Calculated properties

When monoclinic Tl₂InSe₃ (No. 15) is calculated with r²SCAN+rVV10, the Fermi-level DOS projected onto Tl 6s orbitals (per eV per Tl atom) is 0.25, the Fermi-level DOS projected onto Tl 6p orbitals (per eV per Tl atom) is 0.063, the Fermi-level DOS projected onto In 5s orbitals (per eV per In atom) is 0.022, the Fermi-level DOS projected onto In 5p orbitals (per eV per In atom) is 0.045 and the Fermi-level DOS projected onto Se 4p orbitals (per eV per Se atom) is 0.37.
When the 193Ir Mössbauer spectrum of Sc5Rh4Ir (P4/mmm) is calculated with r²SCAN, the isomer shift at Ir nuclei with respect to a metallic Ir absorber is 1.15 mm/s.
We ran r²SCAN+rVV10 on rhombohedral TlSbTe₂ (thallium antimony telluride) (No. 166) and found that its average QTAIM charge of Tl is 0.42 e, its average QTAIM charge of Sb is 0.66 e and its average QTAIM charge of Te is -0.54 e.
When rhombohedral BaSnF₆ (barium hexafluorostannate) (No. 166) is calculated with r²SCAN, the electron effective mass m* is 0.64 m₀.
We ran r²SCAN + SOC on orthorhombic BaAl₄O₇ (No. 31) and found that its spin-splitting energy ΔE (VB) is 0.00 meV and its spin splitting ΔCB is 0.00 meV.
When monoclinic FrAg(NO₃)₂ (No. 12) is calculated with r²SCAN, the Bader volume averaged over Fr sites is 40.5 Å^3, the Bader volume averaged over Ag sites is 21.1 Å^3, the Bader volume averaged over N sites is 5.2 Å^3 and the Bader volume averaged over O sites is 15.0 Å^3.
We ran r²SCAN on monoclinic Ba₃CuTi₂O₈ (No. 12) and found that its saturation magnetization is 0.054 T.
We ran r²SCAN on hexagonal Sc₅Pt₉Si₇ (No. 174) and found that its abs. cross section per particle volume (small sphere in water, 400–700 nm) is 11 μm²/μm³ and its abs. cross section per particle volume (small sphere in water, 700–1350 nm) is 3.1 μm²/μm³.